HISS gives O interstitial near the amorphous HfO2/amorphous SiO2 interface (3.4 Å from interface 2 in a-HfO2, bonded to 2 O for q = +2 and to 4 Hf for q = -2) (remark: one site in one model; a metastable level in HSE06; not converged with the cell's size; its depth differs with its charge; the same calculation in HSE06 missed its lab check) a transition level above valence band of amorphous HfO2 (+2/+1) of 1.75 eV.